Compound & Case & Functional & Remark & Activation barrier relative to the adsorbed state [eV] & E_TS − E_separated reactants [eV] & E_a,rev (from the adsorbed products) [eV] & Overall barrier including desorption (largest rise from any state to a later one) [eV] \\
\hline
α-cristobalite SiO2(101), θ(F) = 4.9 nm⁻² & ligand transfer F* + HfCl4 → Cl* + HfFCl3, which hands Cl to a top Si atom (originally bonded to 3 O and 1 F), 1.63 nm² cell & RPBE//r2SCAN+rVV10 & r2SCAN+rVV10 missed its lab check on barriers; a higher saddle may lie on the way & 1.42 & 1.73 & 1.09 & 1.73 \\